First-principles data

Na2CoO3 (C2/m, no. 12) by r2SCAN+U → hole mass (at 15° from a) 2.1 m_e, hole mass (along b) 3.8 m_e, hole mass (at 15° from the normal to the ab plane) 5.2 m_e
La(SeH)2Cl (P21/m, no. 11) by r²SCAN → electrons per atom (filled shells, La 5d) 1.6, electrons per atom (filled shells, La 4f) 0.2, band centre from the valence band top (filled shells, La 4f) -1.82 eV, electrons per atom (filled shells, H 1s) 0.6, band centre from the valence band top (filled shells, H 1s) -4.66 eV, electrons per atom (filled shells, Se 4p) 4.5